DFT results

ThNi2Si2 (I4/mmm), compare: structure by PBEsol against the same structure => E − E_ref (PBEsol, ref: lower-energy structure in the trial report) 20 meV/atom